First-principles data

According to r²SCAN, Eu2 O6 Sb1 Yb1 [P21/c] has a m(Eu) of 6.57 μ_B and a m(Yb) of -0.53 μ_B.

At the r²SCAN level, Ce1 Cu1 S2 [P21/c] shows a m(Ce) of 0.99 μ_B.

According to r²SCAN, Fe2 Pt3 [Fdd2] has a m(Fe) of 3.36 μ_B.

At the r²SCAN+rVV10 level, C16H28MnN10O10 [P-1] shows a m(Mn) of 4.25 μ_B.

At the r²SCAN level, Ge2 La1 Mn1 Ru1 [I-4m2] shows a m(La) of -0.09 μ_B, a m(Mn) of 3.37 μ_B, a m(Ru) of -0.22 μ_B and a m(Ge) of -0.07 μ_B.

At the r²SCAN level, Co4 Zn9 Zr11 [Cmmm] shows a m(Co) of 0.17 μ_B.

At the r²SCAN level, Co1 Cu1 Mn4 S8 [F-43m] shows a m(Cu) of -0.18 μ_B, a m(Co) of -2.15 μ_B and a m(Mn) of 3.62 μ_B.

At the r²SCAN level, Ba2 Np1 S6 V1 [C2/m] shows a m(Np) of 2.57 μ_B and a m(V) of 1.47 μ_B.

According to r²SCAN+rVV10, Am1 Ba1 Cu1 Se3 [Cmcm] has a m(Cu) of -0.08 μ_B and a m(Am) of 6.00 μ_B.

According to r²SCAN, Cu3 Ni2 Rh1 [P21/m] has a m(Rh) of 0.64 μ_B.

At the r²SCAN level, VFePd2 [P4/mmm] shows a m(V) of -2.13 μ_B, a m(Fe) of 3.14 μ_B and a m(Pd) of 0.10 μ_B.

According to r²SCAN+rVV10, Ge1 Pu1 Rb1 Se3 [P21/m] has a m(Pu) of 4.80 μ_B.